formula	space group	case	theory	surface energy σ [J/m2]
Al2Te4O11(10-2) slab	P2_1/c, no. 14	-	DFT (r2SCAN)	0.55
AgGe3Te4	Pm	(10-1) surface	DFT (r2SCAN)	0.20